Calculated properties

A Ga atom (bonded to 5 O at 1.85 to 2.27 Å) in amorphous InGaO_x (In/Ga = 1/5) (defect-free, melt-quenched sample 6) was studied in HSE06 on r²SCAN geometries (remark: such values missed their lab check; a learned potential made the glass), where its ⁷¹Ga quadrupolar coupling constant C_Q equals -14.2 MHz. Within DFT-r2SCAN, a Ga atom (bonded to 5 O; 3.05 Å from the defect) at interstitial H (charge -1; as a hydroxyl; nearest metals Zn at 2.5 Å, Zn at 2.8 Å, In at 2.8 Å, In at 2.8 Å and Zn at 2.8 Å) in non-crystalline In–Ga–Zn oxide with [In]:[Ga]:[Zn] = 5:1:3 (remark: such values missed their lab check; a learned potential made the glass; it may ionize in a larger cell; metals trap two of the electrons, and in HSE06 such forms are almost never as stable as charge +1; includes a lasting rearrangement of the glass) is found to have a ⁷¹Ga quadrupolar coupling constant C_Q of -14.0 MHz and an asymmetry parameter of the nuclear quadrupole interaction of 0.72. Within LAK on r²SCAN geometries, a Ga atom (neighbours O at 1.83, 1.84 and 1.89 Å; H at 1.55 Å; nearest metal Ga at 2.88 Å; 1.55 Å from the defect) at interstitial H (charge -1; as H on metal; nearest metals Ga at 1.5 Å, Ga at 2.5 Å, Ga at 2.8 Å, Ga at 3.0 Å and Ga at 3.1 Å) in amorphous GaZnO_x (Ga/Zn = 2/1) (remark: such values missed their lab check; a learned potential made the glass; usually not the lowest form at this charge; the sign means little, as η is near 1) is found to have a ⁷¹Ga quadrupolar coupling constant C_Q of -15.4 MHz and an asymmetry parameter of the nuclear quadrupole interaction of 0.99. Within DFT-r2SCAN, a Ga atom (bonded to 4 O; 3.31 Å from the defect) at an O vacancy holding one H (charge -1; as H on metal; the missing O was bonded to 2 In and 2 Zn; nearest metals Zn at 1.7 Å, Zn at 1.9 Å, In at 2.4 Å, Zn at 2.5 Å and Ga at 3.2 Å) in amorphous In-Ga-Zn oxide (In:Ga:Zn = 3:1:1) (remark: such values missed their lab check; a learned potential made the glass; it may ionize in a larger cell; metals trap two of the electrons, and in HSE06 such forms are almost never as stable as charge +1; includes a lasting rearrangement of the glass) is found to have a ⁷¹Ga quadrupolar coupling constant C_Q of 16.4 MHz and an asymmetry parameter of the nuclear quadrupole interaction of 0.68. A Ga atom (bonded to 5 O; 2.80 Å from the defect) at interstitial H (charge +1; as a hydroxyl; nearest metals Ga at 2.5 Å, Ga at 2.5 Å, Ga at 2.8 Å, Ga at 2.8 Å and In at 3.0 Å) in amorphous In-Ga-Zn oxide (In:Ga:Zn = 1:4:1) was studied in HSE06 on r²SCAN geometries (remark: such values missed their lab check; a learned potential made the glass), where its ⁷¹Ga quadrupolar coupling constant C_Q equals -9.8 MHz. Within LAK on r²SCAN geometries, a Ga atom (bonded to 4 O; 3.16 Å from the defect) at an O vacancy holding two H (charge 0; as two H on metals; the missing O was bonded to 4 In; nearest metals In at 2.1 Å, In at 2.2 Å, In at 2.3 Å, In at 2.4 Å and Ga at 3.2 Å) in amorphous In-Ga-Zn oxide (In:Ga:Zn = 4:1:1) (remark: such values missed their lab check; a learned potential made the glass) is found to have a ⁷¹Ga quadrupolar coupling constant C_Q of 7.1 MHz. A Ga atom (bonded to 5 O; 3.02 Å from the defect) at interstitial H (charge +1; as a hydroxyl; nearest metals Zn at 2.4 Å, Zn at 2.5 Å, Zn at 2.5 Å, Ga at 3.0 Å and Zn at 3.0 Å) in amorphous GaZnO_x (Ga/Zn = 1/1) was studied in HSE06 on r²SCAN geometries (remark: such values missed their lab check; a learned potential made the glass; the sign means little, as η is near 1), where its ⁷¹Ga quadrupolar coupling constant C_Q equals 7.5 MHz. Within LAK on r²SCAN geometries, a Ga atom (bonded to 4 O and 1 H; to 4 O without the defect; 1.81 Å from the defect) at interstitial H (charge -1; as H on metal; nearest metals Ga at 1.7 Å, Ga at 1.8 Å, Ga at 2.8 Å, Ga at 3.0 Å and Ga at 3.6 Å) in amorphous GaZnO_x (Ga/Zn = 5/1) (remark: such values missed their lab check; a learned potential made the glass; usually not the lowest form at this charge; includes a lasting rearrangement of the glass; the sign means little, as η is near 1) is found to have a ⁷¹Ga quadrupolar coupling constant C_Q of 14.8 MHz. A Ga atom (with a share of the trapped electrons; neighbours O at 1.88, 1.89 and 1.93 Å; nearest metal Ga at 2.45 Å; 5.11 Å from the defect) at interstitial H (charge -1; as a hydroxyl; nearest metals Ga at 2.3 Å, Ga at 2.5 Å, Ga at 2.7 Å, Ga at 2.8 Å and Ga at 3.0 Å) in am-Ga₂O₃ was studied in HSE06 on r²SCAN geometries (remark: such values missed their lab check; a learned potential made the glass; metals trap two of the electrons; includes a lasting rearrangement of the glass), where its ⁷¹Ga quadrupolar coupling constant C_Q equals -28.4 MHz and its asymmetry parameter of the nuclear quadrupole interaction equals 0.44. Within DFT-r2SCAN, a Ga atom (bonded to 5 O; 1.98 Å from the defect) at an O vacancy (charge +2; the missing O was bonded to 2 In and 1 Ga; nearest metals Ga at 2.0 Å, In at 2.2 Å, In at 2.6 Å, In at 3.0 Å and Ga at 3.4 Å) in amorphous InGaO_x (In/Ga = 2/1) (remark: such values missed their lab check; a learned potential made the glass) is found to have a ⁷¹Ga quadrupolar coupling constant C_Q of -21.5 MHz and an asymmetry parameter of the nuclear quadrupole interaction of 0.50. A Ga atom (bonded to 4 O at 1.81 to 1.87 Å) in amorphous InGaO_x (In/Ga = 1/2) (defect-free, melt-quenched sample 8) was studied in DFT-r2SCAN (remark: such values missed their lab check; a learned potential made the glass), where its ⁷¹Ga quadrupolar coupling constant C_Q equals 20.3 MHz and its asymmetry parameter of the nuclear quadrupole interaction equals 0.36. A Ga atom (neighbours O at 1.83, 1.94 and 1.95 Å; H at 1.55 Å; nearest metal Ga at 3.09 Å; 1.55 Å from the defect) at interstitial H (charge -1; as H on metal; nearest metals Ga at 1.6 Å, Ga at 1.9 Å, Zn at 3.1 Å, In at 3.1 Å and Ga at 3.4 Å) in non-crystalline In–Ga–Zn oxide with [In]:[Ga]:[Zn] = 2:1:2 was studied in LAK on r²SCAN geometries (remark: such values missed their lab check; a learned potential made the glass; usually not the lowest form at this charge; includes a lasting rearrangement of the glass), where its ⁷¹Ga quadrupolar coupling constant C_Q equals 23.0 MHz and its asymmetry parameter of the nuclear quadrupole interaction equals 0.89. Within DFT-r2SCAN, a Ga atom (bonded to 5 O; 3.79 Å from the defect) at an O vacancy holding two H (charge 0; as two H on metals; the missing O was bonded to 2 In and 2 Ga; nearest metals Ga at 1.6 Å, Ga at 1.9 Å, In at 2.9 Å, In at 3.4 Å and In at 3.5 Å) in non-crystalline In–Ga–Zn oxide with [In]:[Ga]:[Zn] = 3:2:1 (remark: such values missed their lab check; a learned potential made the glass; includes a lasting rearrangement of the glass) is found to have a ⁷¹Ga quadrupolar coupling constant C_Q of -17.9 MHz and an asymmetry parameter of the nuclear quadrupole interaction of 0.52. A Ga atom (bonded to 4 O at 1.84 to 1.92 Å) in amorphous InGaO_x (In/Ga = 1/1) (defect-free, melt-quenched sample 7) was studied in HSE06 on r²SCAN geometries (remark: such values missed their lab check; a learned potential made the glass), where its ⁷¹Ga quadrupolar coupling constant C_Q equals -21.2 MHz. A Ga atom (bonded to 4 O; 3.74 Å from the defect) at an O vacancy (charge 0; the missing O was bonded to 1 Ga and 3 Zn; nearest metals Ga at 1.4 Å, Zn at 2.0 Å, Zn at 2.4 Å, Zn at 2.5 Å and Ga at 3.4 Å) in amorphous GaZnO_x (Ga/Zn = 1/2) was studied in LAK on r²SCAN geometries (remark: such values missed their lab check; a learned potential made the glass; includes a lasting rearrangement of the glass), where its ⁷¹Ga quadrupolar coupling constant C_Q equals 16.1 MHz. A Ga atom (bonded to 4 O; to 5 O without the defect; 3.05 Å from the defect) at an O vacancy holding one H (charge -1; as H on metal; the missing O was bonded to 1 In and 2 Ga; nearest metals Ga at 1.7 Å, In at 1.8 Å, Ga at 2.1 Å, Ga at 3.0 Å and Ga at 3.5 Å) in non-crystalline In–Ga–Zn oxide with [In]:[Ga]:[Zn] = 2:3:1 was studied in HSE06 on r²SCAN geometries (remark: such values missed their lab check; a learned potential made the glass; the structure isn't a minimum in HSE06; metals trap two of the electrons, and in HSE06 such forms are almost never as stable as charge +1; includes a lasting rearrangement of the glass), where its ⁷¹Ga quadrupolar coupling constant C_Q equals 12.6 MHz. Within LAK on r²SCAN geometries, a Ga atom (bonded to 4 O; 3.43 Å from the defect) at interstitial H (charge -1; as H on metal; nearest metals Ga at 1.5 Å, Zn at 2.3 Å, Ga at 3.1 Å, Ga at 3.2 Å and Ga at 3.2 Å) in amorphous In-Ga-Zn oxide (In:Ga:Zn = 1:2:1) (remark: such values missed their lab check; a learned potential made the glass; usually not the lowest form at this charge) is found to have a ⁷¹Ga quadrupolar coupling constant C_Q of 14.2 MHz. A Ga atom (with a share of the trapped electrons; neighbours O at 1.89, 1.89 and 1.99 Å; nearest metal Zn at 2.50 Å; 1.43 Å from the defect) at an O vacancy with one H 2.4 Å away (charge -1; as H on metal; the missing O was bonded to 2 Ga and 1 Zn; the metals nearest to the vacant site are Zn at 1.4 Å, Ga at 1.4 Å, Ga at 2.0 Å, Zn at 3.4 Å and Zn at 3.7 Å) in a-InGaZnO₄ (cooling rate 3 K/ps) was studied in LAK on r²SCAN geometries (remark: such values missed their lab check; a learned potential made the glass; it may ionize in a larger cell; metals trap two of the electrons, and in HSE06 such forms are almost never as stable as charge +1), where its ⁷¹Ga quadrupolar coupling constant C_Q equals -25.1 MHz and its asymmetry parameter of the nuclear quadrupole interaction equals 0.70. A Ga atom (bonded to 6 O; to 5 O without the defect; 2.68 Å from the defect) at interstitial H (charge -1; as a hydroxyl; nearest metals Zn at 2.5 Å, Ga at 2.5 Å, Zn at 2.5 Å, Ga at 2.7 Å and Zn at 3.0 Å) in amorphous In-Ga-Zn oxide (In:Ga:Zn = 1:3:6) was studied in HSE06 on r²SCAN geometries (remark: such values missed their lab check; a learned potential made the glass; metals trap two of the electrons, and in HSE06 such forms are almost never as stable as charge +1; includes a lasting rearrangement of the glass), where its ⁷¹Ga quadrupolar coupling constant C_Q equals -16.5 MHz.